1. monoclinic hafnia (P21/c), substitutional Ir impurity at the Hf site, spin state with total moment 0 μB for defect charge -1 and 1 μB for defect charge -2: r2SCAN (remark: a lower electronic state was found; one charge is never the lowest (negative U); such values missed their lab check) lattice relaxation energy in charge state -1, starting from the relaxed structure of charge state -2 3.12 eV
2. quartz (silicon dioxide) (P3221), interstitial Ir, total magnetic moment 0 μB for q = +3 and 1 μB for q = +2, metastable configuration at q = +2: HISS (remark: a lower electronic state was found; an unsure charge correction; such values missed their lab check) lattice relaxation energy in charge state +3, starting from the relaxed structure of charge state +2 1.77 eV, SHR in charge state +3, from the geometry of charge state +2 76, 1D effective phonon energy ħΩ, charge +3, +3/+2 CCD 20 meV, lattice relaxation energy in charge state +2, starting from the relaxed structure of charge state +3 1.81 eV, SHR in charge state +2, from the geometry of charge state +3 99, 1D effective phonon energy ħΩ, charge +2, +3/+2 CCD 15 meV
3. wurtzite gallium(III) nitride (P63mc), interstitial H, spin state with total moment 1 μB for defect charge 0 and 0 μB for defect charge -1: r2SCAN (remark: one charge is never the lowest (negative U); such values missed their lab check) lattice relaxation energy in charge state 0, starting from the relaxed structure of charge state -1 0.76 eV, SHR in charge state 0, from the geometry of charge state -1 19, 1D effective phonon energy ħΩ, charge 0, 0/-1 CCD 35 meV, lattice relaxation energy in charge state -1, starting from the relaxed structure of charge state 0 0.94 eV, SHR in charge state -1, from the geometry of charge state 0 21, 1D effective phonon energy ħΩ, charge -1, 0/-1 CCD 41 meV
4. β-silicon nitride, antisite N on the Si sublattice, spin state with total moment 0 μB for defect charge +1 and 1 μB for defect charge 0: HSE06 (remark: such values missed their lab check) lattice relaxation energy in charge state +1, starting from the relaxed structure of charge state 0 1.04 eV, SHR in charge state +1, from the geometry of charge state 0 16, 1D effective phonon energy ħΩ, charge +1, +1/0 CCD 60 meV, lattice relaxation energy in charge state 0, starting from the relaxed structure of charge state +1 2.57 eV, SHR in charge state 0, from the geometry of charge state +1 62, 1D effective phonon energy ħΩ, charge 0, +1/0 CCD 39 meV
5. InGaZnO4 (P2/m), Se on O's site, with its cations ordered, on the O site with 1 Ga + 3 In neighbours at a mean 2.15 Å, net spin 0 μB at charge +4 and 1 μB at charge +3: DD-r2SCAN (remark: it has rearranged away from the named sites; one charge is never the lowest (negative U); an unsure charge correction; such values missed their lab check) lattice relaxation energy in charge state +4, starting from the relaxed structure of charge state +3 2.21 eV, SHR in charge state +4, from the geometry of charge state +3 54, 1D effective phonon energy ħΩ, charge +4, +4/+3 CCD 39 meV, 1D effective phonon energy ħΩ, charge +3, +4/+3 CCD 22 meV
6. diamond cubic silicon, complex formed by a substitutional Se atom and a substitutional Se atom, spin state with total moment 0 μB for defect charge +2 and 1 μB for defect charge +1: DD-r2SCAN (remark: such values missed their lab check) lattice relaxation energy in charge state +2, starting from the relaxed structure of charge state +1 0.03 eV, SHR in charge state +2, from the geometry of charge state +1 1.1, 1D effective phonon energy ħΩ, charge +2, +2/+1 CCD 23 meV, lattice relaxation energy in charge state +1, starting from the relaxed structure of charge state +2 0.03 eV, SHR in charge state +1, from the geometry of charge state +2 1.1, 1D effective phonon energy ħΩ, charge +1, +2/+1 CCD 23 meV
7. 4H-silicon carbide, substitutional Mn impurity at the Si site, at the h site of Si, total magnetic moment 4 μ_B for q = -1 and 5 μ_B for q = -2: HSE06 (remark: such values missed their lab check) lattice relaxation energy in charge state -1, starting from the relaxed structure of charge state -2 0.34 eV, SHR in charge state -1, from the geometry of charge state -2 4.8, 1D effective phonon energy ħΩ, charge -1, -1/-2 CCD 62 meV, lattice relaxation energy in charge state -2, starting from the relaxed structure of charge state -1 0.37 eV, SHR in charge state -2, from the geometry of charge state -1 5.0, 1D effective phonon energy ħΩ, charge -2, -1/-2 CCD 66 meV
8. alpha-aluminum oxide (R-3c), substitutional P impurity at the Al site, spin state with total moment 0 μB for defect charge +2 and 1 μB for defect charge +1: r2SCAN (remark: one charge is never the lowest (negative U); such values missed their lab check) lattice relaxation energy in charge state +2, starting from the relaxed structure of charge state +1 2.54 eV, SHR in charge state +2, from the geometry of charge state +1 40, 1D effective phonon energy ħΩ, charge +2, +2/+1 CCD 59 meV, 1D effective phonon energy ħΩ, charge +1, +2/+1 CCD 46 meV, emission bandwidth at 0 K for hole capture by a center of charge +1 0.75 eV